Calculated properties

Compound  Symmetry  Theory  CIELAB lightness L*  a* value  CIE 1976 b* coordinate  C*_ab
Sc₄PdGa₂Al  R3̄m, #166  DFT-r2SCAN  76  0.00  4  4